DFT results

We ran ωB97X-D3(BJ) on the reactant complex of the gas-phase protolysis PtF6 + CH3CH2OH → Pt(CH3CH2O)F5 + HF (triplet) and found that its scissile Pt–F bond distance is 2.02 angstrom, its Pt-F MBO (bond broken on reaction) is 0.44, its scissile H–O bond distance is 1.18 angstrom, its H-O MBO (bond broken on reaction) is 0.56, its Pt–O distance (bond formed in the reaction) is 3.70 angstrom and its Pt-O Mayer bond order (bond formed by the reaction) is 0.00.